Computed values

## GeO (space group Pnma)
r2SCAN+rVV10 results
ΔH_f: -1.21 eV atom⁻¹
expt.: GeO (phase not stated): formation enthalpy = -261.9 kJ/mol (298.15 K, brown form)

## Na2LiRhH4 (space group Cmcm, orthorhombic)
r2SCAN results
atomic volume: 12.0 Å³ per atom